{"compound": "CuAlSnO4", "space_group": "Imma, orthorhombic", "system": "neutral Cu self-interstitial, 28 atoms per supercell, pure elements as reference", "method": "DFT (PBEsol)", "remark": "doubtful: it includes the strain energy of another functional's geometry", "defect formation energy [eV]": 1.69}
{"compound": "Ni3N", "space_group": "P6322", "system": "neutral Ni vacancy, 24-atom cell, Ni-rich", "method": "DFT-LDA", "remark": "doubtful: it includes the strain energy of another functional's geometry", "defect formation energy [eV]": 1.36}
{"compound": "Mo4S2SeTe5", "space_group": "Pm, monoclinic", "system": "neutral Te vacancy defect (site 4 of 5), 24 atoms per supercell, pure elements as reference", "method": "rev-vdW-DF2", "defect formation energy [eV]": 2.39}
{"compound": "ordered W0.5Mo0.5Si2", "space_group": "Cmmm, orthorhombic", "system": "neutral W vacancy defect, 48 atoms per supercell, pure elements as reference", "method": "DFT (PBEsol)", "remark": "doubtful: it includes the strain energy of another functional's geometry", "defect formation energy [eV]": 3.24}